Calculated properties

1. Y6Bi17CrO36 (space group #1): DFT-r2SCAN volume 17.0 Å³ per atom
2. BaRu4Sn6 (space group #121), (301) surface plane: RPBE surface energy σ 0.95 J/m^2
3. Ge2Te3 (space group #162), (0001) surface plane: DFT-r2SCAN surface energy σ 0.06 J/m^2
4. pyrochlore erbium titanate: DFT-HSE06 (remark: without spin-orbit coupling) min[E_CB2(k) − E_CB1(k)] for k near the CBM (HSE06, up to 5 eV) 0.00 eV
5. LuIn23Al8P32 (space group #111): r2SCANh total magnetic moment per atom 0.00 μB per atom
6. Th4Ru7Sb6 (space group Im-3m), neutral Ru vacancy, Ru-rich: r2SCAN+rVV10 defect formation enthalpy ΔHf 0.76 eV
7. LiLaSe2 (space group #166): the study of doping limits (r2SCAN, against HSE06's band edges) depth of the n-type pinning level below the bottom of the conduction band -0.28 eV, p-type Fermi level limit above Ev 0.92 eV, lower of the two doping limits, each measured into the gap from its band edge -0.28 eV
8. La7LuTi8Sb8O48 (space group #149): DFT-HSE06 computed band gap with SOC 4.72 eV, ρ 5.65 g/cm³, ΔE vs. competing phases 8 meV per atom
9. CoAl5 (space group #140): DFT-PBEsol volume 15.2 Å³ per atom
10. Mg2Cd3Se5 (space group I-4m2): r2SCAN+U, scaled to measurement Mn²⁺ emission energy (r2SCAN+U) 2.23 eV
11. Ta2V3Si3 (space group I4cm), (101) surface: DFT-r2SCAN surface energy σ 2.81 J/m^2
12. Zr5Ge2 (space group #15): DFT-r2SCAN bulk modulus B 114 GPa
13. MgTi4N5 (space group #71): DFT-r2SCAN volume 9.5 Å³ per atom
14. Cs3ZnBr5 (space group #140): r2SCAN+rVV10 total magnetic moment per atom 0.00 μB per atom
15. Fe7Pt6 (space group R-3m), interstitial Ne: DFT-r2SCAN effective volume of one added neon atom 25.6 Å³, change in total magnetic moment of the cell on adding one Ne atom 2.3 Bohr magnetons
16. bismuth niobate (space group #2), missing Bi atom: the study of a defect (r2SCAN, against HSE06's band edges) mid-gap defect formation energy in the most favourable chemical-potential limit 1.38 eV
17. Cs3ErTe3 (space group #12): DFT-HSE06 (remark: 4f levels left out) computed Eg (direct) 2.93 eV, computed band gap with SOC 2.74 eV
18. Gd2Pt2Cd (space group #127): DFT-r2SCAN formation energy from the elements -1.05 eV/atom
19. Pr3CoC4 (space group #12), (311) surface plane, spin polarisation off: DFT-r2SCAN surface energy σ 1.10 J/m^2
20. lithium thioantimonate (space group #31): HSE06+D3 computed band gap 3.39 eV
21. MgCdZn2Se4 (space group I-4): DFT-HSE06 total magnetic moment per atom 0.00 μB per atom
22. Zr8In (space group #139): r2SCAN+rVV10 ρ 6.85 g/cm³, ΔE vs. competing phases 39 meV per atom, cohesive energy of the solid 5.71 eV/atom, N(EF) 0.95 per eV per atom
23. Fe5B6 (space group #65): DFT-r2SCAN formation energy from the elements -0.19 eV/atom
24. Ru5Si3 (space group #55), (031) surface plane: DFT-PBEsol surface energy σ 2.52 J/m^2